{"formula": "Ir1 Sr1", "sg": "Cmcm, #63", "xc": "r²SCAN+rVV10", "elongation of the equilibrium morphology": 1.46, "Wulff shape flatness": 1.491, "percentage of total facet area from the dominant form in the equilibrium morphology [%]": 40, "Wulff-shape surface energy Σγ_hkl A_hkl/ΣA_hkl [J m-2]": 1.00, "formation energy E_f of 5 nm NPs [eV atom⁻¹]": -0.032, "ECS sphericity": 0.86}